Calculated properties

[DFT-PBEsol] InAl2As3 (Cmc21), (110) surface, 12.3 Å film: specific surface energy = 0.63 J m⁻²